Simulation summary

BiAsTe3 (P21/m, monoclinic) | PET-OMAD-S (machine-learned potential) (remark: without LO-TO splitting) | top zone-centre optical mode: 189 cm⁻¹
BeMgSi2P4 (I-4, tetragonal) | r2SCAN | ΔE_f: -0.44 eV per atom
Rb2CaMgSb2 (P-4m2, tetragonal) | SOGGA (remark: doubtful) | hole effective mass (harmonic mean over directions): 0.794 mₑ
Ti2CuIn (P4/mmm, tetragonal) | SevenNet-l3i5 (machine-learned potential) | min. optical phonon freq. at Γ (imag. as negative): 81.11 cm⁻¹